Compound & Space group & Theory & Result \\
\hline
La3Au4Si2 & C2/m & r2SCAN meta-GGA & C44 40.2 GPa; C55 36.8 GPa; C66 36.6 GPa; C15 -16.4 GPa; C25 -9.6 GPa; C35 -15.3 GPa \\
orthorhombic LaNi₂SbN & Cmcm, no. 63 & r2SCAN meta-GGA & C44 68.7 GPa; C55 66.7 GPa; C66 41.5 GPa \\
trigonal Hf₂Ni₄ZnGa & P3̄m1, no. 164 & r2SCAN meta-GGA & C11 259 GPa; C12 143 GPa; C13 116 GPa; C33 264 GPa; C44 62.9 GPa; C14 3.4 GPa \\
monoclinic Ti₈C₄Bi & C2/m, no. 12 & r2SCAN meta-GGA & C44 79.3 GPa; C55 49.3 GPa; C66 88.1 GPa; C15 13.3 GPa; C25 17.4 GPa; C35 -27.7 GPa \\
CaFeB4 & Cmmm & r2SCAN meta-GGA & C44 174 GPa; C55 186 GPa; C66 207 GPa \\
Pr3Tl & Pm-3m & r2SCAN meta-GGA & C11 66.4 GPa; C12 28.5 GPa; C44 26.2 GPa \\
RbSb2F7 & P21/c & r2SCAN+rVV10 & C46 2.2 GPa \\
triclinic NdVO₃ & P1̄, no. 2 & r2SCAN+U & C24 2.9 GPa; C25 0.7 GPa; C26 -6.7 GPa; C34 -6.0 GPa; C35 0.4 GPa; C36 -0.2 GPa \\
triclinic C₆H₁₀INO₂ & P1̄, no. 2 & r2SCAN+rVV10 & C11 15.4 GPa; C12 7.4 GPa; C13 8.3 GPa; C22 20.8 GPa; C23 10.7 GPa; C33 25.6 GPa \\
monoclinic K₃Ag₃Ta₂Se₈ & C2/c, no. 15 & r2SCAN+rVV10 & C46 2.0 GPa \\
monoclinic NdTmS₃ & P2₁/m, no. 11 & r2SCAN meta-GGA & C44 49.8 GPa; C55 33.7 GPa; C66 38.5 GPa; C15 -6.3 GPa; C25 -4.5 GPa; C35 -1.7 GPa \\
monoclinic C₁₂H₁₁N₃ & P2₁, no. 4 & r2SCAN+rVV10 & C44 11.2 GPa; C55 5.9 GPa; C66 10.4 GPa; C15 -2.2 GPa; C25 3.3 GPa; C35 -3.2 GPa \\